With r2SCAN, we obtain for Mn2FeIr (I-4m2) a μ_0M_s of 0.69 T and a spin polarization ratio at the Fermi level of -14 %.
With r2SCAN+rVV10, we obtain for RbAm2Cl8 (C2/m) a μ_0M_s of 0.45 T and a spin polarization ratio at the Fermi level of 100 %.
With r2SCAN, we obtain for CaGd4O7 (P-1) a μ_0M_s of 0.23 T.
Calculations on Pd3Pt4Au2 (P3m1) with r2SCAN yield a μ_0M_s of 0.11 T and a spin polarization ratio at the Fermi level of -21 %.
With r2SCAN, we obtain for EuBS3O12 (C2/c) a μ_0M_s of 0.32 T.
With r2SCAN, we obtain for Eu(OH)I (C2/m) a μ_0M_s of 0.88 T.
With r2SCAN+rVV10, we obtain for Rb2Cr2TiTe6 (C2/m) a μ_0M_s of 0.20 T and a spin polarization ratio at the Fermi level of 93 %.
Calculations on ScZr5Au6 (Cm) with r2SCAN yield a μ_0M_s of 0.060 T and a spin polarization ratio at the Fermi level of 10 %.
With r2SCAN, we obtain for Fe6Co2N (I4/mmm) a μ_0M_s of 2.35 T and a spin polarization ratio at the Fermi level of 3 %.
Calculations on RbCr(PO4)2 (P-3) with r2SCAN+U yield a μ_0M_s of 0.068 T and a spin polarization ratio at the Fermi level of 100 %.
Calculations on Rb6KO4 (P63mc) with r2SCAN+rVV10 yield a μ_0M_s of 0.045 T and a spin polarization ratio at the Fermi level of -100 %.
Calculations on CeIn2GaBr6 (P21/c) with r2SCAN+U yield a μ_0M_s of 0.033 T.
With r2SCAN+rVV10, we obtain for EuZrI6 (C2/c) a μ_0M_s of 0.24 T.
With r2SCAN, we obtain for BaYNi10 (Pmmm) a μ_0M_s of 0.30 T and a spin polarization ratio at the Fermi level of -64 %.
Calculations on Na4Np3TaN8 (R-3m) with r2SCAN yield a μ_0M_s of 0.31 T and a spin polarization ratio at the Fermi level of 100 %.
With r2SCAN, we obtain for AgAu2F8 (P21/c) a μ_0M_s of 0.073 T.